Computed values

compound	space group	theory	mass per unit volume [g/cm3]	signed distance to the hull of all other phases (positive above) [meV per atom]	E$_{coh}$ per atom [eV/atom]	Fermi-level density of states [per eV per atom]
VMo2Cr	Fm-3m	r²SCAN	8.81	112	4.84	0.55